Calculated properties

| formula | symmetry | theory | Mn2V2O7–Mn2P2O7 mixing energy (C2/m endmembers as reference) [meV/atom] |
|---|---|---|---|
| Mn2VPO7 | Cm | PET-OMat-S (machine-learned potential) | -8.730 |